monoclinic ZrO2 (P21/c), Ge on Zr's site next to Nb on Zr's site, charge 0, spin 1/2, about C1 symmetry, nucleus: O with 1 Nb at 2.07 Å and 2 Zr at 2.11 to 2.20 Å, 2.6 Å from the atom with the most spin; HSE (remark: this charge is never the stable one); ¹⁷O HFC principal value Aii (lowest in magnitude) -43.0 MHz; ¹⁷O HFC principal value Aii (second largest in magnitude) -43.2 MHz; largest-magnitude principal value of the ¹⁷O hyperfine tensor -63.4 MHz; core-polarization contribution to the ¹⁷O isotropic hyperfine coupling constant 4.86 MHz
theta-aluminum(III) oxide (C2/m), (Mg_Al–H_i) defect complex, charge +1, spin 1/2, on the Al site with 6 O at a mean 1.93 Å, about C1 symmetry, nucleus: O with 2 Al at 1.83 to 1.98 Å and 1 Mg at 2.11 Å, with the most spin; HSE (remark: HSE06, which gave the structure, may spread the hole too far); ¹⁷O HFC principal value Aii (lowest in magnitude) 70.2 MHz; ¹⁷O HFC principal value Aii (second largest in magnitude) 70.9 MHz; largest-magnitude principal value of the ¹⁷O hyperfine tensor -294 MHz; core-polarization contribution to the ¹⁷O isotropic hyperfine coupling constant 102 MHz